* β-Si3N4(0001) slab functionalized with 6.0 NH2 and 6.0 NH per square nanometre, onto which 2.7 HCl per square nanometre were added, one impact of a neutral 25 eV Ar atom, incident along the normal, on a line that passes 1.67 Å from Cl 1.9 Å above the top and 1.51 Å from H 0.5 Å above the top, slab at 0 K: r2SCAN molecular dynamics (remark: one trajectory, not a mean) peak recoil kinetic energy of any single N atom in the slab 3.46 eV, peak recoil kinetic energy of any single H atom in the slab 1.33 eV, peak recoil kinetic energy of any single Cl atom in the slab 4.12 eV